Calculated properties

Calculations on CoPtNi in P3m1 with AM05 yield an electronic density of states near the Fermi level (within about 0.4 eV) of 1.150 states/eV per atom, a spin polarization near the Fermi level of -65.56 % and a maximum atom-resolved spin moment of 1.901 μB.
Calculations on the point defect Rb_Cs in tetragonal CsO2 in I4/mmm (substituted fraction x = 1/8) with rSCAN (remark: doubtful) yield an electronic density of states near the Fermi level (within about 0.4 eV) of 1.327 states/eV per atom.
Calculations on SbTe2I in Pmma with DFT (PBEsol) (remark: doubtful) yield an electronic density of states near the Fermi level (within about 0.4 eV) of 0.306 states/eV per atom.
Calculations on the point defect Bi_Nb (site 3 of 3) in Nb5MoN6 in P-6m2 (20% Bi-doped) with DFT (PBEsol) yield an electronic density of states near the Fermi level (within about 0.4 eV) of 0.421 states/eV per atom.